Calculated properties

We ran rev-vdW-DF2//r²SCAN+rVV10 on HfCl4 adsorbed on zinc-blende ZnS(110), with one H2S for each top Zn, a third of them split into SH and H (intact molecule, surface coverage 0.82 nm^-2) (remark: not checked against measurements; at best metastable, as a reacted form is lower in r2SCAN+rVV10) and found that its adsorption energy (negative if bound) is -0.82 eV.
When Al(CH3CH(CH3)O)Cl2(ads) on Al3Ti(110) with outermost Al layer is calculated with optB88-vdW//rev-vdW-DF2 (remark: the same calculation in rev-vdW-DF2 missed its lab check), the adsorption energy (negative if bound) is -2.72 eV and the formation energy (against Al(s), CH4(g), H2O(g), HCl(g) and H2(g)) is -3.74 eV.
When C2H4 adsorbed on the Si-terminated (112) surface of tetragonal MoSi2 is calculated with r²SCAN+rVV10//rev-vdW-DF2 (remark: the same calculation in rev-vdW-DF2 missed its lab check), the adsorption energy (negative if bound) is -1.52 eV and the formation energy (against CH4(g) and H2(g)) is 1.10 eV.
When atomic N adsorbed on bare MgO(100) (coverage 0.71 per nm²) is calculated with r²SCAN+rVV10 (remark: not checked against measurements), the adsorption energy (negative if bound) is -0.93 eV and the adsorption energy (against half a free N2 molecule) is 3.86 eV.